Compound, Symmetry, Case, Theory, Remark, Result
monoclinic K2SCl6, "C2/m, No. 12", -, r2SCAN, doubtful, mean electron effective mass 0.50 m_e
Sr2BiF2, -, "film with its surfaces parallel to the (101) planes, slab thickness of about 8 Å, indexed in the ordered cell, F atoms nearest the surface replaced with N", HSE06, -, work function 3.85 eV
tetragonal BaCuAs, "I41md, No. 109", "(110) face, 6.2 Å thick layer", rev-vdW-DF2, doubtful: it includes the strain energy of another functional's geometry, surface energy 0.69 J/m2
trigonal Ti15FeIn8N8, "P3m1, No. 156", -, PBEsol, -, density of states within about 0.4 eV of the Fermi level 0.543 states/eV per atom; spin polarisation near the Fermi level -5.24 %; largest spin moment on one atom 2.183 μB
tetragonal Hf5ScRu4Ga2, "I4/mmm, No. 139", -, r2SCAN, -, formation energy -0.69 eV/atom
monoclinic PtPd2Ag6, "C2/m, No. 12", -, r2SCAN, doubtful, density of states within about 0.2 eV of the Fermi level 0.245 states/eV per atom
monoclinic Mg5VO6, "C2/m, No. 12", -, r2SCAN, -, lattice constant a 5.176 Å; lattice constant b 8.968 Å; lattice constant c 5.174 Å; density 3.937 g/cm³; mean distance to the nearest neighbour 2.091 Å; β of the conventional cell 109.5 °
Ag5Al3, -, "film with its surfaces parallel to the (100) planes, ~9 Å thick ({103} of the parent tetragonal lattice), outermost Ag replaced by Cu", LDA, -, density of states within about 0.2 eV of the Fermi level 0.322 states/eV per atom
orthorhombic Hf2Zn2Ga, "Cmmm, No. 65", "(110) face, 8.0 Å thick layer", r2SCAN, -, work function 3.80 eV
IrAgAuZn6, Cm, -, SOGGA, doubtful: it includes the strain energy of another functional's geometry, formation energy -0.18 eV/atom
orthorhombic BiSb5Te8, "Immm, No. 71", -, MACE-MPA-0 (machine-learned potential), -, volume 34.5 Å³/atom
3R-AgInO2, -, "vanadium at the Ag position, 1 out of 13", r2SCAN, -, lattice constant a 3.292 Å; lattice constant c 18.95 Å; mean distance from the doped site to its 2 nearest neighbours 1.853 Å; change in volume per atom 0.487 %
tetragonal ordered CdS0.2Se0.8, "I-4, No. 82", "(100) face, 4.8 Å thick layer", PET-OMAD-S (machine-learned potential), -, surface energy 0.53 J/m2
LaAuCu4, F-43m, "Pt substituting for Au, 1 in 4", PET-OMat-S (machine-learned potential), -, substitution energy -0.29 eV
triclinic IrIn6Se2S, "P1, No. 1", "Te at the Se position (5-fold site), 1 out of 6", r2SCAN, -, substitution energy 0.42 eV
monoclinic KInP, "C2/m, No. 12", -, r2SCAN, -, calculated widest gap near the Fermi level 0.917 eV; calculated gap between filled and empty levels 0.917 eV
monoclinic Y6N5F, "C2/m, No. 12", "(010) face, 10.3 Å thick layer", HSE06, doubtful: it includes the strain energy of another functional's geometry, surface energy 2.49 J/m2
PbCdOCl2, P21/c, "neutral Cl vacancy (2-fold site), 40-atom cell", HSE06, -, mean outward shift of the defect site's first shell of neighbours -0.166 Å; largest shift of a host atom 0.334 Å
two-layer pseudowollastonite (CaSiO3), C2/c, "Au substituting for Si (site 2 of 2), 1 in 6", r2SCAN+rVV10, -, net spin moment of the cell 1 μB; largest spin moment on one atom 0.349 μB
L11 PtCu, -, -, MGGAC, -, density of states within about 0.4 eV of the Fermi level 0.472 states/eV per atom
cubic Ca4Po3Te, "Pm-3m, No. 221", -, WC, -, mean electron effective mass 0.35 m_e
orthorhombic Mg5YPt, "Cmcm, No. 63", "Ca at the Mg position (10-fold site), 1 out of 30", HSE06, -, density of states within about 0.4 eV of the Fermi level 0.410 states/eV per atom
hexagonal RuI3, "P63/mcm, No. 193", "neutral I on the Ru site, calculated in a cell of 24 atoms", GAM, -, density of states within about 0.4 eV of the Fermi level 0.788 states/eV per atom
HfPtSe2Te2, Cm, "sheet, 3 layers", rVV10, doubtful, work function 5.03 eV